Calculated properties

Crystal	Case	Method	Remark	Thermal conductivity (lattice part, 200 K) [W m-1 K-1]	Thermal conductivity (lattice part, 400 K) [W m-1 K-1]	Thermal conductivity (lattice part, 600 K) [W m-1 K-1]
4H-SiC	palladium atom occupying a carbon lattice site (Pd_C), 4H polytype, hexagonal (h) C site, charge +2, no free-carrier scattering, 1e20 defects/cm³, averaged over directions	PBEsol (partly with r²SCAN force constants) + T-matrix and Boltzmann transport	the same calculation in r2SCAN missed its lab check on dopants that give free carriers; the defect's scattering is probably a little low; from a small supercell, whose images affect the defect strongly	191	122	89.8